compound  space group  functional  result
half-Heusler MgNiBi  -  PBEsol  density of states within about 0.2 eV of the Fermi level 0.480 states/eV per atom; mean Fermi velocity 6.810 10⁵ m/s; Drude plasma energy (mean over directions) 5.669 eV; resistivity times mean free path, ρλ (mean over directions) 11.18 10⁻¹⁶ Ω m²
IrPt2NiSi4  Pm  PBE  density of states within about 0.2 eV of the Fermi level 0.245 states/eV per atom